DFT results

Pb3SnTe4 [Cmmm], Se substituting for Te (next to 4 Pb and 2 Sn), 1 in 16 | DFT-HSE06 (remark: doubtful: the cells may differ in a second way, such as a distortion that only some of them made, so their differences needn't come from the stated change) | calculated widest DOS gap near the Fermi level E<sub>F</sub>: 0.755 eV | calculated E<sub>LUMO</sub> − E<sub>HOMO</sub>: 0.755 eV
InCdAgSe<sub>3</sub> [Cm, monoclinic], Na<sub>Cd</sub> center, 1 in 6 | DFT-HSE06 | calculated widest DOS gap near the Fermi level E<sub>F</sub>: 0.799 eV | calculated E<sub>LUMO</sub> − E<sub>HOMO</sub>: 0.000 eV